Calculated properties

Within PBEsol, ordered Ba₀.₅Sr₁.₅MgS₂Br₂ (#38) (remark: doubtful: the cell and its end members may not have kept one structure) is found to have a mixing enthalpy with respect to I4/mmm Ba₂MgS₂Br₂ and I4/mmm Sr₂MgS₂Br₂ of 1.826 meV per atom. Within PBEsol+DMFT, Mn₂FeRuNi₂Ga₂ (#115) is found to have a maximum dynamically screened moment of a d shell in the paramagnetic state of 3.217 μ_B and an instantaneous d-shell moment (maximum over sites) of 3.451 μ_B. Within HSE06, a neutral missing strontium atom (9-fold site) in Sr₆AuN (#12) (32-atom cell, from the pure elements) (remark: doubtful: it includes the strain energy of another functional's geometry) is found to have a defect formation enthalpy ΔHf of 1.12 eV. Within DD-RSH-CAM, Ti₃SiO₈ (#71) is found to have a calculated band-gap energy of 3.89 eV. The (001) surface of Ti2Rh (I4/mmm) (14.5 Å film) was studied in r²SCAN, where its mean nearest-neighbour distance equals 2.646 angstrom, its film thickness t from the outermost nuclear positions equals 12.84 angstrom and its minimum nearest-neighbour distance equals 2.581 angstrom. Cu substituting for Ag in LaAgMo2O8 (I-4) (1 in 4) was studied in HSE06, where its calculated largest Eg near the Fermi energy equals 2.461 eV and its calculated gap between the highest occupied and lowest unoccupied levels equals 2.461 eV. Within HSEsol+SOC, a (001)-oriented K₂MoO₂S₂ surface (#15) (4.1 Å film) is found to have an E_vac − E_CBM of 2.73 eV. Within optB88-vdW, a (010)-oriented ordered AlAs₀.₅Sb₀.₅ surface (#26) (7.2 Å film) is found to have an E_vac − E_CBM of 3.92 eV. A neutral missing vanadium atom (15-fold site) in V₃C (#59) (32-atom cell) was studied in HSE06, where its density of states within about 0.4 eV of the Fermi energy equals 0.452 states/eV per atom. a (112̄0)-oriented Mg₂Sc₂Pt₃ surface (#166) (9.1 Å film) was studied in r²SCAN, where its specific surface energy equals 1.33 J/m^2. La₆Pd₁₂PtZn₄ (#38) (middle pair) was studied in r²SCAN, where its minimum Pt–Pt separation equals 5.412 angstrom. A sheet of ordered Hf₀.₅Zr₀.₅SSe (#11) (1 layer) was studied in HISS, where its calculated direct gap Eg,dir equals 1.909 eV. a (110)-oriented CaMgYZn surface (#216) (10.4 Å film) was studied in AM05, where its work function equals 2.48 eV. Germanium at the aluminum position (6-fold site) in Ti₆Al₇ (#166) (1 in 28) was studied in PBEsol, where its density of states within about 0.4 eV of the Fermi energy equals 0.648 states/eV per atom. Within HSE06, a (112̄0)-oriented Sr₂AuN surface (#160) (7.6 Å film) is found to have a specific surface energy of 0.64 J/m^2. a (110)-oriented RuAsSe surface (#14) (8.2 Å film) was studied in r²SCAN, where its specific surface energy equals 1.27 J/m^2. GdFe2B2 (I4/mmm) was studied in HISS, where its calculated band-gap energy equals 0.00 eV. Within LDA, the (0001) surface of HfGe2 (P6222) (7.0 Å film) (remark: doubtful: it includes the strain energy of another functional's geometry) is found to have a specific surface energy of 1.83 J/m^2. a (010)-oriented Sc₃Mn₂PdGe₃ surface (#38) (11.3 Å film) was studied in PBEsol (remark: not the ground state), where its work function equals 3.53 eV. a (101)-oriented Au₅Ag₄Ge surface (#123) (8.6 Å film) was studied in HSE06, where its work function equals 4.43 eV. Within HSE06, the (100) surface of Ti2Co (I4/mcm) (5.8 Å film) (remark: doubtful: it includes the strain energy of another functional's geometry) is found to have a specific surface energy of 2.45 J/m^2. Cs2LiSb (Cmcm) was studied in HISS (remark: doubtful), where its hole effective mass mh* harmonically averaged over directions equals 1.826 mₑ. Gallium at the silicon position (next to 3 Fe, 1 Si and 5 Ti) in FeTi₂Si₂ (#12) (1 in 12) was studied in HSE06 (remark: doubtful: the average over energy may be far from the value at the Fermi level itself, and can even change the other way), where its density of states within about 0.4 eV of the Fermi energy equals 0.326 states/eV per atom. a (100)-oriented TbNi₂Ge₂ surface (#139) (4.0 Å film) was studied in HSE03, where its net spin moment equals 1.25 μ_B/atom.